We ran MACE-MPA-0 (machine-learned potential) on Ag3Cu4 in R-3m (remark: without LO-TO splitting) and found that its highest optical phonon frequency at Γ is 230 cm^-1. When LaPdAuIn in R3m, #160 is calculated with PET-MAD-S 1.6 (machine-learned potential), the C<sub>44</sub> is 27.63 GPa, the Hill-averaged Poisson ratio is 0.345, the aggregate compressional wave velocity V<sub>P</sub> is 3.301 km/s, the transverse sound velocity v<sub>t</sub> of the polycrystalline aggregate is 1.607 km/s and the Debye characteristic temperature from elastic data is 189.1 K. We ran DFT-PBEsol on Ge-site Cd (Cd<sub>Ge</sub>) in alpha-quartz germanium dioxide (11.1% Cd doping) and found that its net spin magnetization integrated over the cell is 2 Bohr magnetons and its largest on-site spin moment is 0.462 Bohr magnetons. When a neutral Ta monovacancy (V<sub>Ta</sub>) in TaAgS<sub>2</sub> in P6<sub>3</sub>/mmc, #194 (32-site supercell) is calculated with DFT (r2SCAN) (remark: doubtful: the moment doesn't fit the electron count, so bands are partly filled on this k-mesh), the net spin magnetization integrated over the cell is 0.554 Bohr magnetons and the largest on-site spin moment is 0.053 Bohr magnetons.